Computed values

Calculations on tetrakis(dimethylamido)hafnium adsorbed on a full inhibitor layer of imidazole (bound by imidazole → C3H3N2* + ½ H2; 6.1 per nm²), less one molecule per cell, on W(110) (clean surface) (surface cell area 1.48 nm², p = 10 Pa) with transition-state theory on rev-vdW-DF2//r²SCAN+rVV10 (remark: not checked against measurements; the inhibitors move aside, over an unknown barrier; with estimated vibrations) yield a log10(equilibrium coverage) of the molecularly adsorbed species at 250 °C, as a fraction of sites and with reactions neglected of -6.3.
With transition-state theory on optB88-vdW//r²SCAN+rVV10, we obtain for bis(ethylcyclopentadienyl)ruthenium adsorbed on a full inhibitor layer of (tert-butyl)(dimethylamino)dimethylsilane (bound by SiMe2(tBu)(NMe2) + H* → SiC6H15* + C2H7N; 2.1 per nm²), less one molecule per cell, on a-SiO2 with an OH site density of 4.1 sites/nm² (surface cell area 1.45 nm², p = 10 Pa) (remark: not checked against measurements; one patch of a glass that a learned potential made; the slab has a lower form; with estimated vibrations) a log10(equilibrium coverage) of the molecularly adsorbed species at 250 °C, as a fraction of sites and with reactions neglected of -3.2.
Calculations on tetrakis(dimethylamido)hafnium adsorbed on a full inhibitor layer of octylphosphonic acid (bound by OctPO3H2 + OH* → PC8H17O3* + H* + H2O; 5.0 per nm²) on a-HfO2 with an OH site density of 6.7 sites/nm² (surface cell area 1.19 nm², p = 10 Pa) with transition-state theory on rev-vdW-DF2//r²SCAN+rVV10 (remark: not checked against measurements; one patch of a glass that a learned potential made; the reference layer relaxed to a lower form; with estimated vibrations) yield a log10(equilibrium coverage) of the molecularly adsorbed species at 250 °C, as a fraction of sites and with reactions neglected of -11.0.
Calculations on H2 adsorbed on wurtzite CoO(0001) with 5.7 bridging OH per nm² (a model of cobalt's native oxide), carrying the product of O-H* + Mo(NtBu)2(NMe2)2 → O-Mo(NtBu)2(NMe2)* + HNMe2 (surface cell area 1.40 nm², p = 10 Pa) with transition-state theory on r²SCAN+rVV10 (remark: not checked against measurements; the reference surface relaxed to a lower form) yield a log10(equilibrium coverage) of the molecularly adsorbed species at 250 °C, as a fraction of sites and with reactions neglected of -7.3.
Calculations on (tert-butylimido)tris(dimethylamido)tantalum adsorbed on a full inhibitor layer of butanethiol (bound by BuSH → C4H9S* + ½ H2; 5.7 per nm²), less one molecule per cell, on Ru(0001) (clean surface) (surface cell area 1.57 nm², p = 10 Pa) with transition-state theory on optB88-vdW//r²SCAN+rVV10 (remark: not checked against measurements; with estimated vibrations) yield a log10(equilibrium coverage) of the molecularly adsorbed species at 250 °C, as a fraction of sites and with reactions neglected of -6.9.
With transition-state theory on r²SCAN+rVV10, we obtain for MoCl5 adsorbed on a full inhibitor layer of 1,2-ethanedithiol (bound by ethanedithiol → C2H5S2* + ½ H2; 3.4 per nm²), less one molecule per cell, on pristine (100) surface of TiN (surface cell area 1.78 nm², p = 10 Pa) (remark: not checked against measurements; the reference layer relaxed to a lower form; with estimated vibrations) a log10(equilibrium coverage) of the molecularly adsorbed species at 400 °C, as a fraction of sites and with reactions neglected of 0.0.
Calculations on HfCl4 adsorbed on a full inhibitor layer of phenylphosphonic acid (bound by PhPO3H2 → PC6H6O3* + ½ H2; 4.7 per nm²) on Cu(111) (clean surface) (surface cell area 1.48 nm², p = 10 Pa) with transition-state theory on optB88-vdW//r²SCAN+rVV10 (remark: not checked against measurements; with estimated vibrations) yield a log10(equilibrium coverage) of the molecularly adsorbed species at 250 °C, as a fraction of sites and with reactions neglected of -8.5.